Simulation summary

With DFT-r2SCAN, we obtain for orthorhombic RbY2F7 (space group Cmmm, No. 65) a ΔEf of -4.2 eV per atom.
Calculations on Na7Co4O12 (space group C2) with DFT-r2SCAN yield a ΔEf of -1.4 eV per atom.
With DFT-r2SCAN, we obtain for orthorhombic URuP (space group Pnma, No. 62) a ΔEf of -0.9 eV per atom.
Calculations on tetragonal YH (space group P4/mmm, No. 123) with DFT-PBE yield a ΔEf of -0.5 eV per atom.
Calculations on tetragonal CsHg2F6 (space group P4/mmm, No. 123) with DFT-HSE06 yield a ΔEf of -1.6 eV per atom.
With DFT-HSE06, we obtain for trigonal Rb2ZrF6 (space group P-3m1, No. 164) a ΔEf of -3.6 eV per atom.
Calculations on orthorhombic CsAgHgTe2 (space group Pnma, No. 62) (non-spin-polarized) with r2SCAN+rVV10 yield a ΔEf of -0.6 eV per atom.
Calculations on tetragonal Ca2C3 (space group I4/mmm, No. 139) with DFT-r2SCAN yield a ΔEf of -0.2 eV per atom.
With DFT-PBE, we obtain for cubic YRhTe (space group F-43m, No. 216) a ΔEf of -1.1 eV per atom.
With DFT-r2SCAN, we obtain for hexagonal CeNi2Al3 (space group P6/mmm, No. 191) a ΔEf of -0.6 eV per atom.
Calculations on monoclinic PbCu2O2 (space group C2/c, No. 15) with DFT-r2SCAN yield a ΔEf of -0.8 eV per atom.
Calculations on monoclinic AlICl6 (space group P2_1, No. 4) with r2SCAN+rVV10 yield a ΔEf of -1.1 eV per atom.
With r2SCAN+U, we obtain for rhombohedral CeAlF6 (space group R-3, No. 148) a ΔEf of -4.1 eV per atom.
Calculations on LiMg3Pt2As (space group Cmme) with DFT-r2SCAN yield a ΔEf of -0.7 eV per atom.
Calculations on Ba2Be4Al2O9 (space group P3) with DFT-r2SCAN yield a ΔEf of -3.0 eV per atom.
Calculations on tetragonal Zr3Ni2Al9Si2 (space group I4/mmm, No. 139) with DFT-r2SCAN yield a ΔEf of -0.5 eV per atom.